DFT results

We ran PBEsol on r2SCAN geometries on one impact of a neutral 25 eV Kr atom on bare Si(100) p(2x2) slab with tilted dimers (perpendicular impact, aimed 1.79 Å laterally from a surface Si atom at the very top and 0.84 Å from a deeper Si atom 1.4 Å beneath the top, 0 K slab) (remark: not checked against measurements; not converged with the k-mesh; one trajectory, not a mean) and found that its residual energy change ΔE (relaxed slab and departed species at rest minus unperturbed slab and free projectile) is 1.49 eV.